Formula & Symmetry & System & Method & Remark & Result \\
\hline
VPt3 & Pm-3m & Y substituting for V, 1 in 8 & HSE & doubtful & total spin moment m$_s$ of the cell 7.865 μB \\
tetragonal LiMnSb & P4/nmm & neutral Sb self-interstitial, 24-atom simulation cell & r2SCAN+rVV10 & doubtful: the moment doesn't fit the electron count, so bands are partly filled on this k-mesh & total spin moment m$_s$ of the cell 0.542 μB; maximum spin magnetic moment on a single atom 4.236 μB \\
B-V2O5 & C2/c & Se substituting for V, 1 in 8 & GGA-PBEsol & doubtful & total spin moment m$_s$ of the cell 0.325 μB; maximum spin magnetic moment on a single atom 0.035 μB \\
orthorhombic AgCNS & Pnnm & Se substituting for Ag, 1 in 8 & optB88-vdW & - & total spin moment m$_s$ of the cell 0.998 μB; maximum spin magnetic moment on a single atom 0.262 μB \\
orthorhombic Ca$_2$VO$_3$ & Immm & neutral missing O atom (site 1 of 2), 36-atom simulation cell & r2SCAN+D3(BJ) & - & total spin moment m$_s$ of the cell 0.000 μB; maximum spin magnetic moment on a single atom 2.439 μB \\
Ga3Al3P4As2 & Cm & neutral Al vacancy (next to 4 P), 36-atom cell & optB88-vdW & doubtful & total spin moment m$_s$ of the cell 1.078 μB \\
cubic double perovskite Sr$_2$AlTaO$_6$ & - & Zn incorporated on the Al sublattice, 1 of 4 replaced & r²SCAN & doubtful & total spin moment m$_s$ of the cell 1 μB \\
rhombohedral Sc$_2$Zn$_3$O$_6$ & R3m & neutral missing Zn atom (site 3 of 3), 44-atom simulation cell & r2SCAN-L & - & total spin moment m$_s$ of the cell 1.998 μB; maximum spin magnetic moment on a single atom 0.333 μB \\
ilmenite-type ZnSnO$_3$ & R-3 & Fe incorporated on the Sn sublattice, 1 of 8 replaced & BLYP+U & - & total spin moment m$_s$ of the cell 3.999 μB; maximum spin magnetic moment on a single atom 3.779 μB \\
scheelite-type SrWO$_4$ & - & Mn incorporated on the W sublattice, 1 of 8 replaced & r²SCAN & - & total spin moment m$_s$ of the cell 1 μB; maximum spin magnetic moment on a single atom 0.818 μB \\
tetragonal Na$_2$HgSe$_2$ & I4/mmm & Pb incorporated on the Na sublattice, 1 of 10 replaced & SCAN & - & total spin moment m$_s$ of the cell 1 μB; maximum spin magnetic moment on a single atom 0.176 μB \\
monoclinic Sr$_3$Al$_2$As$_4$ & C2/c & Pb incorporated on the Al sublattice, 1 of 8 replaced & r2SCAN+rVV10 & - & total spin moment m$_s$ of the cell 1 μB; maximum spin magnetic moment on a single atom 0.106 μB \\
CdI2-type SiS$_2$ & P-3m1 & Nb incorporated on the Si sublattice, 1 of 9 replaced & vdW-DF-cx & doubtful: the moment doesn't fit the electron count, so bands are partly filled on this k-mesh & total spin moment m$_s$ of the cell 0.780 μB; maximum spin magnetic moment on a single atom 0.430 μB \\
orthorhombic ordered Ga$_{0.75}$Al$_{0.25}$P$_{0.75}$As$_{0.25}$ & Pmm2 & neutral Ga on the As site (next to 4 Al), 32-atom simulation cell & r2SCAN+D3(BJ)-ATM & doubtful: the moment doesn't fit the electron count, so bands are partly filled on this k-mesh & total spin moment m$_s$ of the cell 1 μB; maximum spin magnetic moment on a single atom 0.188 μB \\
rhombohedral Fe$_3$Se$_4$ & R-3 & Al incorporated on the Fe sublattice, 1 of 12 replaced & HSE & - & total spin moment m$_s$ of the cell 25 μB; maximum spin magnetic moment on a single atom 2.772 μB \\
rhombohedral CsMgH$_3$ & R-3m & O incorporated on the H sublattice (site 1 of 2), 11.1% O-doped & vdW-DF-C09 & doubtful: the run may have ended in a false, metastable or unconverged electronic or spin state & total spin moment m$_s$ of the cell 0.044 μB; maximum spin magnetic moment on a single atom 0.155 μB \\
Sr5Se4Te & I4/m & Sb substituting for Se, 1 in 16 & r²SCAN & - & total spin moment m$_s$ of the cell 1 μB; maximum spin magnetic moment on a single atom 0.521 μB \\
PdAg2F5 & P-1 & neutral F vacancy (site 3 of 3), 32-atom cell & r²SCAN & doubtful & total spin moment m$_s$ of the cell 3 μB \\
tetragonal Sr$_2$LaCoMnO$_7$ & I4mm & N incorporated on the O sublattice (next to 1 Co and 1 Mn), 1 of 28 replaced & GGA-PBEsol & doubtful & total spin moment m$_s$ of the cell 19.5 μB \\
MgZnO2 & Cmmm & neutral Zn vacancy (site 2 of 2), 24-atom cell & r²SCAN & doubtful: the moment doesn't fit the electron count, so bands are partly filled on this k-mesh & total spin moment m$_s$ of the cell 1.75 μB; maximum spin magnetic moment on a single atom 0.220 μB \\
tetragonal TiSi$_4$C$_5$ & I-4 & neutral missing Ti atom, 40-atom simulation cell & TASK & - & total spin moment m$_s$ of the cell 4 μB; maximum spin magnetic moment on a single atom 0.429 μB \\
trigonal Rb$_2$Sb$_2$Al$_2$O$_7$ & P-3m1 & N incorporated on the O sublattice (5-fold site), 1 of 14 replaced & Hartree-Fock & - & total spin moment m$_s$ of the cell 1 μB; maximum spin magnetic moment on a single atom 0.653 μB \\
trirutile NiTa$_2$O$_6$ & - & Mn incorporated on the Ta sublattice, 1 of 8 replaced & r2SCAN+rVV10 & doubtful: the moment doesn't fit the electron count, so bands are partly filled on this k-mesh & total spin moment m$_s$ of the cell 10.79 μB; maximum spin magnetic moment on a single atom 2.674 μB \\
hexagonal La$_3$CoGaS$_7$ & P6$_3$ & neutral Cu interstitial, 24-atom simulation cell & r2SCAN+rVV10 & - & total spin moment m$_s$ of the cell 5 μB; maximum spin magnetic moment on a single atom 2.276 μB \\
orthorhombic K$_2$Ag$_2$TiSe$_4$ & C222 & Ba incorporated on the K sublattice, 1 of 8 replaced & optPBE-vdW & - & total spin moment m$_s$ of the cell 0.998 μB; maximum spin magnetic moment on a single atom 0.284 μB \\
double perovskite Sr$_2$AlNbO$_6$ & - & Sc incorporated on the Nb sublattice, 1 of 4 replaced & HSE & doubtful: the k-mesh, or the interpolation on it, may be too coarse & total spin moment m$_s$ of the cell 0.500 μB; maximum spin magnetic moment on a single atom 0.047 μB \\
CaZr2TeO8 & Cmmm & P substituting for O (next to 1 Ca, 1 Te and 1 Zr), 1 in 16 & r2SCAN+D3(BJ) & - & total spin moment m$_s$ of the cell 1 μB; maximum spin magnetic moment on a single atom 0.196 μB \\
fergusonite LuNbO4 & C2/c & Ge substituting for Nb, 1 in 4 & mTASK & - & total spin moment m$_s$ of the cell 1 μB; maximum spin magnetic moment on a single atom 0.215 μB \\
SrGa2B2O7 & R32 & Ge substituting for Ga, 25% Ge & optB86b-vdW & doubtful & total spin moment m$_s$ of the cell 0.440 μB; maximum spin magnetic moment on a single atom 0.124 μB \\
Sr-hardystonite (Sr$_2$ZnSi$_2$O$_7$) & - & In incorporated on the Zn sublattice, 1 of 4 replaced & r²SCAN & - & total spin moment m$_s$ of the cell 1 μB; maximum spin magnetic moment on a single atom 0.167 μB \\
trigonal ordered Hf$_{0.6}$Zr$_{0.4}$S$_{0.2}$Se$_{1.8}$ & P3m1 & Sb incorporated on the Se sublattice (site 1 of 9), 1 of 36 replaced & r2SCAN+D3(BJ) & doubtful: the moment doesn't fit the electron count, so bands are partly filled on this k-mesh & total spin moment m$_s$ of the cell 0.556 μB; maximum spin magnetic moment on a single atom 0.194 μB \\
hexagonal KCuS & P6$_3$/mmc & neutral missing Cu atom, 24-atom simulation cell & GGA-PBEsol & doubtful & total spin moment m$_s$ of the cell 0.250 μB; maximum spin magnetic moment on a single atom 0.038 μB \\